Experimentally, MoSe2 (P63/mmc) has a formation enthalpy of -0.8098 eV/atom (298 K, fluorine combustion calorimetry). Calculations on MoSe₂ in #11 with SevenNet-0+D3(BJ) (machine-learned potential) (remark: doubtful) yield a heat of formation of -0.73 eV atom⁻¹.
Calculations on a neutral Ge vacancy in Ge in P-3m1 (36-atom cell) with PBEsol yield a mean radial displacement of the defect's first coordination shell (positive outward) of -0.365 Å and a maximum host-atom displacement of 0.457 Å.
With PBEsol, we obtain for the (101̄1) surface of rhombohedral TiCdO₃ (thickness t = 13.0 Å) a valence band maximum below the vacuum level of 6.26 eV.
Measurements on GaSe (phase not stated) find an electron affinity of 3.35 eV. Calculations on a freestanding sheet of 2H beta-GaSe (1L) with HSE06@PBE yield a CBM depth below vacuum of 3.48 eV.
With BLYP, we obtain for the (112̄0) surface of Ga₂InAsSb₂ in #156 (thickness t = 8.8 Å) (remark: doubtful: it includes the strain energy of another functional's geometry) a γ_surf of 0.22 J m-2.
With PBE, we obtain for the (100) surface of Cu₃BrI₂ in #44 (thickness t = 8.5 Å) a CBM depth below vacuum of 3.27 eV.
With r2SCAN, we obtain for a neutral Si vacancy defect (VSi) (next to 4 Hf, 9 Si and 1 Ta) in TaHf₃Si₈ in #21 (24-site supercell) a mean radial displacement of the defect's first coordination shell (positive outward) of -0.019 Å and a maximum host-atom displacement of 0.092 Å.
With PBEsol, we obtain for Zn replacing B in a sheet of boron nitride (BN) (under +1.6% of biaxial strain in its plane, 1 in 16) a lattice parameter along the a axis of 2.544 Å, a thickness t measured between outermost atomic centres of 1.221 Å, a ⟨d⟩ from the doped site to its 3 NNs of 1.825 Å and a relative variation of the area per atom of 0.000 %.